DFT results

- amorphous gallium zinc oxide with an atomic Ga:Zn ratio of 1:1, O atom (bonded to 1 Ga and 3 Zn; 3.68 Å from the defect) at an O vacancy (charge +2; the missing O was bonded to 4 Zn; nearest metals Zn at 2.3 Å, Zn at 2.5 Å, Zn at 2.7 Å, Zn at 2.7 Å and Ga at 3.3 Å): HSE06 on r2SCAN geometries (remark: such values missed their lab check; a learned potential made the glass) ¹⁷O quadrupolar coupling constant C_Q -4.42 MHz
- amorphous In-Ga-Zn oxide (In:Ga:Zn = 3:2:1), O atom (bonded to 3 In; 2.54 Å from the defect) at interstitial H (charge -1; as H on metal; nearest metals In at 1.9 Å, In at 2.2 Å, In at 2.7 Å, In at 2.8 Å and Ga at 2.9 Å): HSE06 on r2SCAN geometries (remark: such values missed their lab check; a learned potential made the glass; usually not the lowest form at this charge) ¹⁷O quadrupolar coupling constant C_Q 4.68 MHz
- amorphous In-Ga-Zn oxide (In:Ga:Zn = 1:4:1), O atom (bonded to 3 Ga; 2.67 Å from the defect) at an O vacancy (charge +2; the missing O was bonded to 1 In, 2 Ga and 1 Zn; nearest metals Ga at 1.9 Å, Zn at 2.2 Å, In at 2.3 Å, Ga at 2.4 Å and Ga at 3.5 Å): DFT-r2SCAN (remark: such values missed their lab check; a learned potential made the glass; includes a lasting rearrangement of the glass) ¹⁷O quadrupolar coupling constant C_Q 4.89 MHz, electric field gradient asymmetry parameter 0.61
- amorphous phase of In-Ga-Zn-O with 1:1:2 cation stoichiometry, O atom (bonded to 1 Ga and 3 Zn at 1.86 to 2.00 Å), defect-free, quenched sample 7: LAK on r2SCAN geometries (remark: such values missed their lab check; a learned potential made the glass) ¹⁷O quadrupolar coupling constant C_Q 1.57 MHz
- amorphous indium zinc oxide with an atomic In:Zn ratio of 1:1, O atom (bonded to 3 In and 1 Zn; 3.06 Å from the defect) at interstitial H (charge -1; as H on metal; nearest metals Zn at 1.6 Å, In at 1.9 Å, Zn at 2.2 Å, In at 3.2 Å and In at 3.2 Å): HSE06 on r2SCAN geometries (remark: such values missed their lab check; a learned potential made the glass; usually not the lowest form at this charge) ¹⁷O quadrupolar coupling constant C_Q -1.90 MHz
- amorphous indium gallium oxide with an atomic In:Ga ratio of 1:5, O atom (bonded to 1 In and 2 Ga; 3.17 Å from the defect) at an O vacancy (charge +2; the missing O was bonded to 3 Ga; nearest metals Ga at 2.2 Å, Ga at 2.6 Å, Ga at 2.9 Å, Ga at 3.1 Å and Ga at 3.1 Å): DFT-r2SCAN (remark: such values missed their lab check; a learned potential made the glass) ¹⁷O quadrupolar coupling constant C_Q 6.14 MHz, electric field gradient asymmetry parameter 0.48
- amorphous In-Ga-Zn oxide (In:Ga:Zn = 2:3:1), O atom (bonded to 2 In, 1 Ga and 1 Zn; 3.09 Å from the defect) at interstitial H (charge +1; as a hydroxyl; nearest metals Zn at 2.3 Å, Zn at 2.4 Å, Ga at 2.4 Å, Ga at 2.5 Å and In at 3.0 Å): LAK on r2SCAN geometries (remark: such values missed their lab check; a learned potential made the glass) ¹⁷O quadrupolar coupling constant C_Q 2.12 MHz
- amorphous In-Ga-Zn oxide (In:Ga:Zn = 4:1:1), O atom (bonded to 3 In and 1 Zn; 2.52 Å from the defect) at an O vacancy holding one H (charge -1; as H on metal; the missing O was bonded to 4 In; nearest metals In at 1.6 Å, In at 2.0 Å, In at 2.3 Å, In at 2.7 Å and In at 3.8 Å): HSE06 on r2SCAN geometries (remark: such values missed their lab check; a learned potential made the glass; it may ionize in a larger cell; metals trap two of the electrons, and in HSE06 such forms are almost never as stable as charge +1) ¹⁷O quadrupolar coupling constant C_Q 3.46 MHz
- amorphous phase of In-Ga-Zn-O with 2:1:2 cation stoichiometry, O atom (bonded to 2 In and 1 Ga at 1.85 to 2.16 Å), defect-free, quenched sample 6: r2SCAN with semicore states (remark: such values missed their lab check; a learned potential made the glass) ¹⁷O quadrupolar coupling constant C_Q 4.57 MHz
- amorphous indium gallium oxide with an atomic In:Ga ratio of 2:1, O atom (neighbours Ga at 1.85 Å (which has 4 O), In at 2.08 Å (5 O), In at 2.31 Å (5 O); 2.19 Å from the defect) at an O vacancy (charge +2; the missing O was bonded to 2 In and 2 Ga; nearest metals In at 2.1 Å, Ga at 2.2 Å, In at 2.2 Å, Ga at 2.5 Å and Ga at 3.7 Å): DFT-r2SCAN (remark: such values missed their lab check; a learned potential made the glass) ¹⁷O quadrupolar coupling constant C_Q 5.44 MHz, electric field gradient asymmetry parameter 0.72
- amorphous gallium zinc oxide with an atomic Ga:Zn ratio of 5:1, O atom (bonded to 3 Ga; 3.13 Å from the defect) at an O vacancy with one H 2.2 Å away (charge -1; as H on metal; the missing O was bonded to 2 Ga and 1 Zn; the metals nearest to the vacant site are Ga at 1.6 Å, Ga at 1.7 Å, Zn at 2.4 Å, Ga at 3.0 Å and Ga at 3.1 Å): HSE06 on r2SCAN geometries (remark: such values missed their lab check; a learned potential made the glass; metals trap two of the electrons) ¹⁷O quadrupolar coupling constant C_Q 5.02 MHz
- amorphous phase of In-Ga-Zn-O with 5:1:6 cation stoichiometry, O atom (bonded to 2 In and 2 Zn; to 2 In and 3 Zn without the defect; 2.78 Å from the defect) at an O vacancy (charge +2; the missing O was bonded to 1 In and 2 Zn; nearest metals In at 2.2 Å, Zn at 2.7 Å, Zn at 2.8 Å, Zn at 2.8 Å and Zn at 3.0 Å): DFT-r2SCAN (remark: such values missed their lab check; a learned potential made the glass; includes a lasting rearrangement of the glass) ¹⁷O quadrupolar coupling constant C_Q 1.82 MHz, electric field gradient asymmetry parameter 0.76
- amorphous InGaZnO4 quenched at 3 K/ps, O atom (bonded to 2 In and 1 Ga; 3.13 Å from the defect) at interstitial H (charge +1; as a hydroxyl; nearest metals In at 2.6 Å, In at 2.6 Å, In at 2.6 Å, Zn at 2.7 Å and Zn at 3.0 Å): LAK on r2SCAN geometries (remark: such values missed their lab check; a learned potential made the glass) ¹⁷O quadrupolar coupling constant C_Q 4.57 MHz
- amorphous Ga2O3, O atom (bonded to 3 Ga; 3.66 Å from the defect) at interstitial H (charge -1; as H on metal; nearest metals Ga at 1.6 Å, Ga at 2.3 Å, Ga at 3.0 Å, Ga at 3.1 Å and Ga at 3.2 Å): DFT-r2SCAN (remark: such values missed their lab check; a learned potential made the glass; usually not the lowest form at this charge) ¹⁷O quadrupolar coupling constant C_Q 4.86 MHz, electric field gradient asymmetry parameter 0.71
- amorphous gallium zinc oxide with an atomic Ga:Zn ratio of 2:1, O atom (bonded to 1 Ga and 3 Zn; 2.85 Å from the defect) at an O vacancy holding two H (charge +2; as one H on metal and a hydroxyl; the missing O was bonded to 2 Ga and 2 Zn; nearest metals Ga at 1.9 Å, Zn at 1.9 Å, Ga at 2.4 Å, Zn at 2.5 Å and Zn at 3.3 Å): LAK on r2SCAN geometries (remark: such values missed their lab check; a learned potential made the glass) ¹⁷O quadrupolar coupling constant C_Q 1.50 MHz
- amorphous phase of In-Ga-Zn-O with 3:1:2 cation stoichiometry, O atom (bonded to 4 In; 2.32 Å from the defect) at an O vacancy with one H 3.6 Å away (charge -1; as H on metal; the missing O was bonded to 3 In and 1 Ga; the metals nearest to the vacant site are Zn at 1.5 Å, Ga at 1.6 Å, In at 2.5 Å, Zn at 2.8 Å and Zn at 3.5 Å): LAK on r2SCAN geometries (remark: such values missed their lab check; a learned potential made the glass; it may ionize in a larger cell; metals trap two of the electrons, and in HSE06 such forms are almost never as stable as charge +1) ¹⁷O quadrupolar coupling constant C_Q 1.73 MHz
- amorphous indium zinc oxide with an atomic In:Zn ratio of 5:1, O atom (bonded to 2 In and 2 Zn; 2.91 Å from the defect) at an O vacancy holding two H (charge 0; as two H on metals; the missing O was bonded to 2 In and 1 Zn; nearest metals Zn at 1.9 Å, In at 2.2 Å, In at 2.4 Å, Zn at 3.2 Å and In at 3.4 Å): LAK on r2SCAN geometries (remark: such values missed their lab check; a learned potential made the glass; the structure isn't a minimum in HSE06; the sign means little, as η is near 1) ¹⁷O quadrupolar coupling constant C_Q 3.00 MHz
- amorphous indium gallium oxide with an atomic In:Ga ratio of 1:2, O atom (bonded to 1 In and 2 Ga; 3.09 Å from the defect) at an O vacancy holding one H (charge -1; as H on metal; the missing O was bonded to 2 In and 1 Ga; nearest metals In at 1.6 Å, Ga at 1.8 Å, In at 2.5 Å, Ga at 3.1 Å and Ga at 3.3 Å): HSE06 on r2SCAN geometries (remark: such values missed their lab check; a learned potential made the glass; metals trap two of the electrons, and in HSE06 such forms are almost never as stable as charge +1) ¹⁷O quadrupolar coupling constant C_Q 4.65 MHz
- amorphous phase of In-Ga-Zn-O with 1:2:1 cation stoichiometry, O atom (bonded to 2 Ga and 1 Zn; 3.46 Å from the defect) at interstitial H (charge +1; as a hydroxyl; nearest metals Ga at 2.4 Å, Ga at 2.5 Å, In at 2.6 Å, Ga at 2.7 Å and In at 3.0 Å): LAK on r2SCAN geometries (remark: such values missed their lab check; a learned potential made the glass) ¹⁷O quadrupolar coupling constant C_Q 4.31 MHz
- amorphous indium gallium oxide with an atomic In:Ga ratio of 3:1, O atom (bonded to 4 In; 2.77 Å from the defect) (the higher in coupling of 2 such) at an O vacancy holding two H (charge +2; as one H on metal and a hydroxyl; the missing O was bonded to 3 In and 1 Ga; nearest metals In at 2.1 Å, Ga at 2.2 Å, In at 2.2 Å, In at 2.5 Å and In at 3.4 Å): HSE06 on r2SCAN geometries (remark: such values missed their lab check; a learned potential made the glass) ¹⁷O quadrupolar coupling constant C_Q 2.62 MHz
- In2O3 (amorphous), O atom (bonded to 4 In; 3.72 Å from the defect) at interstitial H (charge -1; as H on metal; nearest metals In at 2.1 Å, In at 2.2 Å, In at 2.4 Å, In at 2.5 Å and In at 3.2 Å): LAK on r2SCAN geometries (remark: such values missed their lab check; a learned potential made the glass; usually not the lowest form at this charge; includes a lasting rearrangement of the glass) ¹⁷O quadrupolar coupling constant C_Q -2.78 MHz
- amorphous gallium zinc oxide with an atomic Ga:Zn ratio of 1:2, O atom (bonded to 2 Ga and 1 Zn at 1.82 to 2.00 Å), defect-free, quenched sample 5: LAK on r2SCAN geometries (remark: such values missed their lab check; a learned potential made the glass) ¹⁷O quadrupolar coupling constant C_Q 5.07 MHz
- amorphous phase of In-Ga-Zn-O with 2:1:1 cation stoichiometry, O atom (bonded to 2 In, 1 Ga and 1 Zn; 3.74 Å from the defect) at interstitial H (charge -1; as a hydroxyl; nearest metals Ga at 2.4 Å, In at 2.5 Å, Ga at 2.7 Å, Zn at 2.7 Å and In at 2.7 Å): DFT-r2SCAN (remark: such values missed their lab check; a learned potential made the glass; metals trap two of the electrons, and in HSE06 such forms are almost never as stable as charge +1; includes a lasting rearrangement of the glass; the sign means little, as η is near 1) ¹⁷O quadrupolar coupling constant C_Q -2.72 MHz, electric field gradient asymmetry parameter 0.93
- amorphous indium gallium oxide with an atomic In:Ga ratio of 1:1, O atom (bonded to 2 In and 1 Ga; 2.78 Å from the defect) at an O vacancy (charge 0; the missing O was bonded to 3 In and 1 Ga; nearest metals Ga at 1.5 Å, In at 2.0 Å, In at 2.4 Å, In at 2.5 Å and Ga at 3.5 Å): DFT-r2SCAN (remark: such values missed their lab check; a learned potential made the glass) ¹⁷O quadrupolar coupling constant C_Q 6.34 MHz, electric field gradient asymmetry parameter 0.24